## clean (0001) surface of Ru, reaction WF4* → WF3* + F* (further dissociation; following WF6 → WF5* + F* and then WF5* → WF4* + F*; the grafted W is bonded to three Ru of the surface), in-plane supercell area 1.01 nm²
RPBE//r2SCAN+rVV10 results
remark: not checked against measurements
reaction energy: 1.12 eV
reaction energy (to the product, at the best site found): 0.89 eV

## BF2(a) → BF(a) + F(a) on the Mo(321) facet
optB88-vdW//rev-vdW-DF2 results
remark: not checked against measurements
reaction energy (each species adsorbed separately): -1.13 eV

## amorphous SiO2 with 4.1×10¹⁴ OH/cm², reaction [CH3O3S]* + MoCl5 → Cl* + [CH3O3S]MoCl4 at a full inhibitor layer of methanesulfonic acid (bound by MeSO3H + OH* → CH3SO3* + H2O; 3.4 per nm²), less one molecule per cell,, in-plane cell area 1.45 nm²
rev-vdW-DF2//r2SCAN+rVV10 results
remark: not checked against measurements; one patch of a glass that a learned potential made; the slab has a lower form
reaction energy (from the separated reactants to the adsorbed products): -0.22 eV
reaction energy (from the separated reactants to the separated products): 0.30 eV